Computed values

1. cubic gallium(III) arsenide, nearest-neighbor N_As–H_i pair, charge 0, spin 1/2, about C3v symmetry, nucleus: As with 4 Ga at 2.45 to 2.48 Å, 8.4 Å from the atom with the most spin, mean of 6 alike: PBEsol on HSE06 geometries (remark: the isotropic part lacks core polarization; in a test radical the isotropic part was over 25% off the all-electron value) isotropic ⁷⁵As hyperfine coupling a 8.31 MHz, axial ⁷⁵As hyperfine coupling b (A∥ = a + 2b) 0.45 MHz
2. V_Si near the nitrided SiO2/4H-SiC interface on the polar faces, 3.2 Å into the 4H-SiC from interface 1, the Si face, (0001), of 4H-SiC against nitrided SiO2, at a site bonded to 4 C: HSE06 hybrid DFT (remark: one site in one model; this method missed its lab check) isotropic C-13 hyperfine coupling of the atom with the most spin (charge state -3) 117.9 MHz
3. aqueous conversion of [Fe(NH3)3(H2O)3]³⁺ (octahedral, sextet) to [Fe(NH3)3(H2O)3]³⁺ (octahedral, doublet): ωB97M-V/SMD//B3LYP-D4 with 12 explicit outer waters and a learned potential's vibrations (remark: not checked against measurements; unsure by about 10 kJ/mol) standard Gibbs energy change at 25 °C 13.0 kJ/mol
4. the aqueous equilibrium [Co(C2H3N3)2(H2O)4]²⁺ ⇌ [Co(C2H2N3)(C2H3N3)(H2O)4]⁺ + H⁺, ligand, in any protonation state: 1,2,4-triazole: ωB97M-V/C-PCM//B3LYP-D4 with no outer waters and a literature proton hydration energy (remark: the same calculation in ωB97M-V/SMD missed its lab check) pKa at 25 °C 3.6